Simulation summary

formula  space group  theory  incompressibility [GPa]
LaAu2In3  C2/m  DFT-r2SCAN  74
AgSi23O48  P1  DFT-r2SCAN  32
Cu3InO6  R-3m  DFT-r2SCAN  55
Hf15WO32  Cm  DFT-r2SCAN  241
YZr4N4  C2/m  r2SCAN+rVV10  203
Zr3Nb2Ge3  P63/mcm  r2SCAN+rVV10  151
TaS5  P2_1/m  DFT-r2SCAN  24
Ba2CuO4  I4/mmm  r2SCAN+rVV10  106